Task: estimate the rev-vdW-DF2 result for H incorporated interstitially just under the mixed Al–Ir termination of IrAl(110) (most favorable subsurface site in the top 2.15 Å for the most weakly adsorbed atom at a coverage of 9.8 H atoms per nm² (5 per supercell), the rest left on the surface).
Answer: H height above the topmost atoms of the clean surface -0.62 Å, H–Ir nearest-neighbour distance 1.75 Å, H–Al nearest-neighbour distance 1.91 Å, distance from H to its nearest H neighbor in the adlayer 2.80 Å and net charge on hydrogen (Bader partitioning) -0.40 e

Task: estimate the r2SCAN + a wind-force scattering model result for the vacancy-mediated jump of one Ir solute atom into an adjacent vacant Ru site in Ru (P6₃/mmc, #194) (jump vector (0.33, 0.67, 0.5) in fractional coordinates, jump length 2.64 Å) (remark: this method missed its lab check; its sign is often wrong in transition metals).
Answer: electron-wind coefficient K = Z*_wind ρ for current along the jump (negative for a push along the electron flow) 93 μΩ cm, product of resistivity and wind effective charge number, K, current along the c axis (negative if the atom is pushed with the electrons) 100 μΩ cm and electromigration wind-force coefficient K, Z*_wind·ρ, current ⊥ c (negative when the force is along the electron flow) 81 μΩ cm

Task: estimate the PBEsol on r2SCAN geometries result for the (111) intrinsic stacking fault in InSb (F4̄3m, #216) (2% biaxial compressive strain in the plane) (remark: not checked against measurements).
Answer: fault energy per unit area 28.4 mJ/m²

Q: What does r2SCAN-D4//ωB97X-D3(BJ) give for gaseous WCl5⁻ (triplet, anion of: tungsten pentachloride) (remark: the singlet is spin-contaminated, so the true gap is probably about twice this)?
A: The singlet–triplet electronic energy gap (ES − ET) is 0.33 eV.

Q: What does r2SCAN+rVV10 give for wurtzite AlN with Ca on 8.33% of the cation sites and Ta on 4.17% of the cation sites (stress-free, one quasi-random Al42Ca4Ta2N48 cell) (remark: this method missed its lab check)?
A: The ε∞,⊥ is 4.50 and the εzz^∞ (z ∥ c) is 4.70.

Q: What does r2SCAN ΔSCF on r2SCAN+rVV10 geometries give for a C atom (bonded to 2 F and C, and to 2 Mo of the surface) of intact adsorbed hexafluorobutadiene on bare Mo(110) surface (0.89 nm⁻² coverage) (remark: not checked against measurements; at best metastable, as a reacted form is lower)?
A: The C 1s CLS (reference: C bonded to 2 F and C in C₄F₆ gas, adsorbate-free surface WF added) is -3.63 eV, the initial-state component of the C 1s binding-energy shift with respect to C bonded to 2 F and another C in the free C₄F₆ molecule (vacuum-referenced by adding the adsorbate-free surface's work function) is -0.59 eV and the final-state contribution ΔE_final to the C 1s BE shift from C bonded to 2 F and C in gaseous C₄F₆ (vacuum-referenced by adding the adsorbate-free surface's work function) is -3.04 eV.

Task: estimate the r2SCAN+rVV10 result for initially bare bixbyite In2O3(111), after adsorbing 10.1 HCl per nm² (1.78 nm² cell) (remark: a rebuilt layer, which a real surface needn't reach; from a provisional projection).
Answer: initial mean ICOHP of the O–In back bonds that survive modification, for surface O that ends up lifted and bonded to 2 added H -4.46 eV and mean ICOHP per surviving O–In back bond on the modified surface (lifted surface O bonded to 2 of the added H atoms) -2.78 eV

Task: estimate the GGA-PBEsol result for rutile TiO2 with 2 Y for Ti and 1 O vacancy in 8 formula units (lowest arrangement found, (001) film at -2% biaxial strain, space group Imm2) (remark: not checked against measurements).
Answer: lowest Γ-point optical phonon frequency (23-atom cell, no LO-TO splitting) 22 cm⁻¹ and highest Γ-point optical phonon frequency (23-atom cell, without LO-TO splitting) 838 cm⁻¹

Q: What does r2SCAN+rVV10 give for the reaction SiMe3(NHSiMe3) → hmds* + H* (by N-H scission, with the H going to the surface's N; SiMe3(NHSiMe3) = hexamethyldisilazane) on bare TiN(100) (1.16 nm² cell)?
A: The Bader atomic charge of the Ti atom taking part in the reaction, at the transition state is 1.89 e and the Bader atomic charge of the H atom taking part in the reaction, at the transition state is 0.45 e.

Q: What does optB88-vdW on rev-vdW-DF2 geometries give for an ordered monolayer of the thiol C12H26S (R-SH → RS* + ½ H2, R = dodecyl) on clean copper (100) surface (molecular coverage 4.51 nm⁻², 2 per periodic cell) (remark: not checked against measurements; without the metal adatoms that real thiolates bind)?
A: The energy change per molecule on reaction of the gas with the uncoated surface (negative if energy is released) is -2.70 eV.

Task: estimate the r2SCAN-D4//ωB97X-D3(BJ) result for gaseous Ru(allyl)(CO)3 (name: (allyl)tricarbonylruthenium) (remark: not checked against measurements).
Answer: vertical ionization energy 7.49 eV, adiabatic ionization potential 6.92 eV, EA (vertical) 1.60 eV, adiabatic electron affinity Eea 2.13 eV and VDE of the anion 2.69 eV

Task: estimate the CCSD(T)//ωB97X-D3(BJ) result for the gas-phase dissociative ionization e⁻ + GeH3(iPr) → GeH2(iPr) + H⁺ + 2 e⁻ (remark: not checked against measurements).
Answer: thermochemical threshold Eth(0 K) 17.22 eV

Task: estimate the HSE result for Ni on Al's site in YAl3N4 (Cm) (an ordered alloy, on the 2a site with 4 N neighbours at a mean 1.96 Å, with the pure elements as reservoirs) (remark: a hybrid suits this metal reservoir poorly; not checked against measurements).
Answer: midgap formation energy 3.40 eV, energetically most favorable charge state, Fermi level halfway between VBM and CBM -1 e, defect formation energy at the valence band maximum (q = +4) 1.90 eV, defect formation energy at the valence band maximum (q = +3) 2.25 eV, defect formation energy at the valence band maximum (q = 0) 4.21 eV and defect formation energy at the valence band maximum (q = -1) 5.27 eV

Q: What does r2SCAN ΔSCF on r2SCAN+rVV10 geometries give for a C atom (in C2H5Al; bonded to 3 H and C) of reacted AlEt3 (split into C2H5Al (on O) and 2 × C2H5 (on Al)) on bare α-Al2O3(0001) (coverage 0.73 per nm²) (remark: its lab check passed, but had no case like this; other products may be lower)?
A: The C 1s binding energy (referenced to the vacuum level of the adsorbate-free surface, calibrated to one measured line) is 288.88 eV.

Q: What does HSE give for phosphorus substituting for sulfur in a free-standing 2H Janus MoSSe single layer (remark: such sites, shapes and spins missed their lab check)?
A: The total magnetic moment (spin only) in charge state +1 is 0.0 μB, the P–Mo bond length to the nearest neighbor (q = +1) is 2.32 Å, the net atomic charge of P from Bader analysis, charge state +1 is -0.35 e, the total magnetic moment (spin only) in charge state 0 is 1 μB, the P–Mo bond length to the nearest neighbor (q = 0) is 2.37 Å and the net atomic charge of P from Bader analysis, charge state 0 is -0.39 e.

Task: estimate the r2SCAN+rVV10 result for the reaction O(g) → O(surface) on initially bare RuAl(110), after adsorbing 1.0 O per nm² (1.00 nm² cell) (remark: this method missed its lab check; r2SCAN+rVV10's magnetism here may be an artefact).
Answer: average ΔE of reaction over the coverage range from zero to the present coverage -6.10 eV